Calculated properties

r²SCAN predicts that a neutral Mg-on-Sc antisite (13-fold site) in Mg<sub>3</sub>Sc<sub>4</sub>Cu (No. 123) (calculated in a cell of 32 atoms) has a DOS near E<sub>F</sub> (about ±0.4 eV) of 0.886 states/eV per atom. HSE06 predicts that a (100)-oriented MgPt<sub>5</sub>Ag<sub>2</sub> surface (No. 139) (7.9 Å thick) has a workfunction of 4.87 eV. MACE-MPA-0+D3(BJ) (machine-learned potential) gives O replacing N (site 1 of 9) in BiN<sub>9</sub> (No. 2) (on 1 of 36 sublattice sites) a substitutional energy of -1.44 eV. LDA predicts that a neutral Ir vacancy defect (site 1 of 3) in V<sub>2</sub>Ru<sub>3</sub>Ir<sub>3</sub> (No. 6) (pure-element reservoirs, 32-atom supercell) (remark: doubtful: it includes the strain energy of another functional's geometry) has a formation energy E<sub>f</sub> of 3.65 eV. HSE06 gives Hf<sub>4</sub>Zr<sub>4</sub>Ir<sub>4</sub>Co<sub>3</sub>Ni (No. 215) (remark: not the ground state) a computed band gap of 0.00 eV. r²SCAN predicts that the (110) surface of Si (C2/m) (10.8 Å film, hydrogen-capped) has a computed direct band gap of 2.349 eV. As measured, bulk Si (Fd-3m) has a smallest direct gap of 3.4 eV (298 K, at Γ). r²SCAN predicts that a (001)-oriented MgGaAs surface (No. 5) (22.5 Å thick) has an average nearest-neighbor distance of 2.558 Å, a film thickness (nucleus to nucleus) of 19.62 Å and a shortest nearest-neighbor distance of 2.483 Å. HSE06 gives Ge replacing Si in Cu<sub>2</sub>ZnSiSe<sub>2</sub>Te<sub>2</sub> (No. 5) (on 1 of 4 sublattice sites) a computed maximum gap around the Fermi energy of 1.062 eV and a computed energy gap between occupied and unoccupied states of 1.062 eV. r²SCAN gives a (010)-oriented SnGe<sub>4</sub>C surface (No. 8) (5.7 Å thick) a workfunction of 4.88 eV. LDA predicts that HfTaNb<sub>4</sub>N<sub>6</sub> (No. 187) has an enthalpy of formation of -1.88 eV per atom. HSE06 gives Sn5PbSe8 (C2/m) a computed band gap of 0.00 eV. HISS gives a (110)-oriented ThIrBi surface (No. 216) (9.6 Å thick) a computed direct band gap of 0.522 eV. HSE12 gives a (010)-oriented ordered In<sub>0.25</sub>Al<sub>0.75</sub>Sb surface (No. 8) (6.6 Å thick) a conduction band minimum below the vacuum level of 4.59 eV. r²SCAN+SOC gives In replacing Zn (4-fold site) in ordered BaMg<sub>0.5</sub>Zn<sub>1.5</sub>Si<sub>2</sub> (No. 115) (on 1 of 12 sublattice sites) a DOS near E<sub>F</sub> (about ±0.4 eV) of 0.215 states/eV per atom. r²SCAN predicts that Ta<sub>3</sub>MoRu<sub>10</sub>Co<sub>2</sub> (No. 139) has a mean atomic volume of 14.0 A^3/atom. r²SCAN+SOC predicts that B substituting for C (site 2 of 7) in TiHf5NbC7 (Cm) (1 in 21) (remark: doubtful: it includes the strain energy of another functional's geometry) has a substitutional energy of 1.00 eV.